Within r2SCAN ΔSCF, the nearest metal to an H on metal at an O vacancy holding one H (charge -1; with two electrons trapped on metals) in amorphous InGaZnO4 of low density (5.53 g/cm³) (remark: not checked against measurements; a learned potential made the glass; without the cell's charged background, about 0.2 eV higher per unit of positive charge; some sites may ionize in a larger cell; most sites include a lasting rearrangement of the glass; most sites are probably less stable than at charge +1) is found to have a mean Zn 2p core-level binding-energy shift over 5 Zn sites (relative to the Zn mean in the defect-free film) of 0.23 eV, a Zn 2p CLS (min. of 5 Zn sites, site BE minus average Zn BE in the defect-free film) of -0.10 eV and an Eb(Zn 2p, highest of 5 Zn sites) − Eb(Zn 2p, defect-free film mean) of 0.45 eV.